{"compound": "aqueous W-O scission with HF as the etching species (WO2(OH)-OWO2OH cluster for WO3)", "system": "4 further explicit waters, etchant at 1 mol/L, a path on which the metal first binds the new group", "method": "ωB97M-V/SMD//B3LYP-D4", "remark": "this method missed its lab check; the change with temperature is unreliable; the metal has fewer neighbors than in many solids, so may react far more easily than its film; the metal may hold too few waters; ωB97M-V's barriers on metals are below measured ones; forms with a further bridge, which can be much lower, were left out", "largest free energy barrier at 80 °C measured from the reactants or any preceding minimum [kJ mol⁻¹]": 57.2, "log10 of the reaction rate per bond in 1/s from the Eyring equation at 80 °C with 1 M etchant": 4.4}
{"compound": "Ga-As bond oxidation in an aqueous medium with H2O2 as the oxidizing agent (GaAs represented by a Ga(OH)2(H2O)-AsH2 cluster)", "system": "6 further explicit waters, etchant at 1 mol/L, multistep oxidation", "method": "ωB97M-V/SMD//B3LYP-D4", "remark": "this method missed its lab check; the change with temperature is unreliable; probably too high, as this functional overestimates saddles with a long O-O bond; the metal has fewer neighbors than in many solids, so may react far more easily than its film; the metal may hold too few waters; ωB97M-V's barriers on metals are below measured ones", "largest free energy barrier at 80 °C measured from the reactants or any preceding minimum [kJ mol⁻¹]": 120.6, "log10 of the reaction rate per bond in 1/s from the Eyring equation at 80 °C with 1 M etchant": -5.0}
{"compound": "aqueous Ta-O scission with HF as the etching species (TaO(OH)2-OTaO(OH)2 cluster for Ta2O5)", "system": "2 further explicit waters, etchant at 1 mol/L, a path on which the metal first binds the new group", "method": "ωB97M-V/SMD//B3LYP-D4", "remark": "this method missed its lab check; the change with temperature is unreliable; the vibrations don't confirm a saddle; the metal has fewer neighbors than in many solids, so may react far more easily than its film; the metal may hold too few waters; ωB97M-V's barriers on metals are below measured ones; forms with a further bridge, which can be much lower, were left out", "largest free energy barrier at 80 °C measured from the reactants or any preceding minimum [kJ mol⁻¹]": 67.6, "log10 of the reaction rate per bond in 1/s from the Eyring equation at 80 °C with 1 M etchant": 2.9}
{"compound": "aqueous Al-N scission with HCl as the etching species (AlCl2(H2O)-NHAl(OH)2(H2O) cluster for AlN)", "system": "3 further explicit waters, etchant at 1 mol/L, its parts already together, a path on which the metal first binds the new group", "method": "ωB97M-V/SMD//B3LYP-D4", "remark": "this method missed its lab check; the change with temperature is unreliable; a structure keeps a stray imaginary mode; the metal has fewer neighbors than in many solids, so may react far more easily than its film; the metal may hold too few waters; ωB97M-V's barriers on metals are below measured ones; forms with a further bridge, which can be much lower, were left out", "largest free energy barrier at 80 °C measured from the reactants or any preceding minimum [kJ mol⁻¹]": 83.0, "log10 of the Eyring rate constant per bond (s⁻¹) at 80 °C and 1 M preassociated etchant": 0.6}
{"compound": "aqueous cleavage of the Si-O bond of SiH(CH3)2-OSiH3 (a cluster model of a silylated oxide or low-k film) by HF with H3O⁺", "system": "3 further explicit waters, etchant at 1 mol/L, its parts already together, direct path with no adduct", "method": "ωB97M-V/SMD//B3LYP-D4", "remark": "this method missed its lab check; the change with temperature is unreliable", "largest free energy barrier at 80 °C measured from the reactants or any preceding minimum [kJ mol⁻¹]": 80.1, "log10 of the Eyring rate constant per bond (s⁻¹) at 80 °C and 1 M preassociated etchant": 1.0}
{"compound": "aqueous cleavage of the Ga-O bond of Ga(OH)2(H2O)-OZn(OH)(H2O)2 (a cluster model of an oxide of In, Ga, Zn or Sn, such as IGZO or ITO) by oxalic acid", "system": "3 further explicit waters, etchant at 1 mol/L, a path on which the metal first binds the new group", "method": "ωB97M-V/SMD//B3LYP-D4", "remark": "this method missed its lab check; the change with temperature is unreliable; the metal has fewer neighbors than in many solids, so may react far more easily than its film; the metal may hold too few waters; ωB97M-V's barriers on metals are below measured ones; forms with a further bridge, which can be much lower, were left out", "largest free energy barrier at 80 °C measured from the reactants or any preceding minimum [kJ mol⁻¹]": 52.7, "log10 of the reaction rate per bond in 1/s from the Eyring equation at 80 °C with 1 M etchant": 5.1}
{"compound": "Ga–O bond scission in Ga(OH)2(H2O)–OZn(OH)(H2O)2 (cluster model of In-, Ga-, Zn- or Sn-based oxides like IGZO or ITO) by HCl in water", "system": "3 further explicit waters, etchant at 1 mol/L, its parts already together, a path on which the metal first binds the new group", "method": "ωB97M-V/SMD//B3LYP-D4", "remark": "this method missed its lab check; the change with temperature is unreliable; the metal has fewer neighbors than in many solids, so may react far more easily than its film; the metal may hold too few waters; ωB97M-V's barriers on metals are below measured ones; forms with a further bridge, which can be much lower, were left out", "largest free energy barrier at 80 °C measured from the reactants or any preceding minimum [kJ mol⁻¹]": 52.3, "log10 of the Eyring rate constant per bond (s⁻¹) at 80 °C and 1 M preassociated etchant": 5.1}
{"compound": "H3PO4-assisted attack of water on Si(OH)3-OAl(OH)2(H2O) (a cluster representing aluminum silicate) that breaks the Si–O bond in aqueous solution", "system": "3 further explicit waters, etchant at 1 mol/L, associative path", "method": "ωB97M-V/SMD//B3LYP-D4", "remark": "this method missed its lab check; the change with temperature is unreliable; the metal has fewer neighbors than in many solids, so may react far more easily than its film; the metal may hold too few waters; forms with a further bridge, which can be much lower, were left out", "largest free energy barrier at 80 °C measured from the reactants or any preceding minimum [kJ mol⁻¹]": 84.7, "log10 of the reaction rate per bond in 1/s from the Eyring equation at 80 °C with 1 M etchant": 0.3, "log10 of the reaction rate per bond in 1/s from the Eyring equation at 160 °C with 1 M etchant": 2.2}
{"compound": "aqueous Si-O scission with HF as the etching species (Si(OH)3-OSi(OH)3 cluster for SiO2)", "system": "no further explicit waters, etchant at 1 mol/L, associative path", "method": "ωB97M-V/SMD//B3LYP-D4", "remark": "this method missed its lab check; the change with temperature is unreliable", "largest free energy barrier at 80 °C measured from the reactants or any preceding minimum [kJ mol⁻¹]": 100.8, "log10 of the reaction rate per bond in 1/s from the Eyring equation at 80 °C with 1 M etchant": -2.0}
{"compound": "aqueous cleavage of the Si-Si bond of SiH3-SiH3 (a cluster model of silicon) by water", "system": "no further explicit waters, etchant at 1 mol/L, direct path with no adduct", "method": "ωB97M-V/SMD//B3LYP-D4", "remark": "this method missed its lab check; the change with temperature is unreliable", "largest free energy barrier at 80 °C measured from the reactants or any preceding minimum [kJ mol⁻¹]": 178.7, "log10(k_Eyring/s⁻¹) per bond at 80 °C in pure water": -13.6, "largest free energy barrier at 160 °C measured from the reactants or any preceding minimum [kJ mol⁻¹]": 185.3, "log10(k_Eyring/s⁻¹) per bond at 160 °C in pure water": -9.4}
{"compound": "aqueous-phase Si–F scission of Si(OH)3-F by the OH⁻ ion", "system": "no further explicit waters, etchant at 1 mol/L, associative path", "method": "ωB97M-V/SMD//B3LYP-D4", "remark": "this method missed its lab check; the change with temperature is unreliable; with so few waters the barrier may be far off", "largest free energy barrier at 80 °C measured from the reactants or any preceding minimum [kJ mol⁻¹]": 57.9, "log10 of the reaction rate per bond in 1/s from the Eyring equation at 80 °C with 1 M etchant": 4.3}
{"compound": "aqueous Zr-O scission with HCl as the etching species (Zr(OH)2F-OZr(OH)3 cluster for ZrO2)", "system": "3 further explicit waters, etchant at 1 mol/L, its parts already together, a path on which the metal first binds the new group", "method": "ωB97M-V/SMD//B3LYP-D4", "remark": "this method missed its lab check; the change with temperature is unreliable; the metal has fewer neighbors than in many solids, so may react far more easily than its film; the metal may hold too few waters; ωB97M-V's barriers on metals are below measured ones; forms with a further bridge, which can be much lower, were left out", "Gibbs energy of activation at 80 °C taken as the largest increase from the reactants or any preceding minimum on or off the reaction path [kJ mol⁻¹]": 55.0}